Formula & System & Method & Remark & C_Q(¹⁷O) [MHz] & Asymmetry η_Q of the quadrupole coupling tensor \\
\hline
amorphous In-Ga mixed oxide with a molar In-to-Ga ratio of 3:1 & O atom (of a hydroxyl; neighbours In at 2.17 Å (which has 6 O), Ga at 2.17 Å (6 O), In at 2.34 Å (5 O); H at 0.979 Å; 0.98 Å from the defect) at an O vacancy holding two H (charge +2; as one H on metal and a hydroxyl; the missing O was bonded to 3 In; nearest metals In at 1.8 Å, In at 2.2 Å, In at 2.3 Å, In at 3.7 Å and In at 3.7 Å) & HSE06 on r2SCAN geometries & such values missed their lab check; a learned potential made the glass & -5.14 & 0.16 \\